Calculated properties

MnNi4 in I4/m
functional: r2SCAN+rVV10
mean atomic volume: 11 Å3/atom

CaLaCrMoO6 in Pc
functional: r2SCAN+U, with HSE06's ε∞
εs: 20

V5Ge3 in I4/mcm, (211) slab
functional: r²SCAN
surface energy γ: 1.9 J/m^2

Sr2SiSe4 in P21/c
functional: r2SCAN+rVV10
calculated band gap Eg: 2.7 eV

Zn4Cr3V(P2O7)4 in P1
functional: r2SCAN+U
heat of formation: -2.3 eV per atom

MgHgTe2 in R3m, gap: HSE06, wavelength: 589, thickness: 500
functional: r2SCAN with spin-orbit coupling, by independent particles and with the shift to HSE06's gap
polarization-dependent absorption edge shift including spin-orbit effects: 0.17 eV
linear absorption coefficient at a wavelength of 589 nm including spin-orbit effects: 9.99 per μm
maximum theoretical photovoltaic efficiency of a 500 nm thick absorber layer including spin-orbit coupling: 24.1 %
high-frequency dielectric constant in the independent-particle approximation with spin-orbit coupling: 8.13

Cu2CdSnSeS3 in Cm, (221) slab
functional: r2SCAN+rVV10
ionisation energy I at the semilocal level: 5.40 eV
electron affinity Eea calculated with a semilocal XC functional: 5.04 eV

quadruple perovskite SrCu3Fe4O12 in Im-3, element: O, hole: whole
functional: r2SCAN, with a whole hole
X-ray absorption cross section at the first maximum of the oxygen K edge in the full-core-hole approximation: 0.684 Mb

BaPd2Zn2 in I4/mmm, neutral Ba vacancy (V(Ba)), Ba-rich
functional: r²SCAN
formation enthalpy: 3.3 eV

CsDyHgTe3 in Cmcm, (010) slab
functional: HSE06, as a correction to r2SCAN+rVV10
remark: 4f levels left out
ionisation potential at the HSE06 level: 3.01 eV
electron affinity χ calculated with HSE06: 1.32 eV

La16Al13 in P-62m
functional: r²SCAN
bulk modulus B0: 44 GPa

Pb2MnWO6 in Fm-3m
functional: r2SCAN+U
ρ_calc: 9.36 g cm⁻³
energy relative to competing phases: 44 meV atom⁻¹